Q: What does DD-PBE0 on HSE06 geometries give for the Ti_Hf–Mg_Hf pair in o-hafnium(IV) oxide (Pca21, orthorhombic) (charge -1, spin 1/2, about C1 symmetry, nucleus: Hf with 7 O at 2.03 to 2.27 Å, 2.24 Å from the atom with the most spin) (remark: this charge is never the stable one; the electron may be partly the host's own; the isotropic part lacks core polarization)?
A: The isotropic ¹⁷⁷Hf hyperfine coupling a is -15.7 MHz and the axial ¹⁷⁷Hf hyperfine coupling b (A∥ = a + 2b) is -0.69 MHz.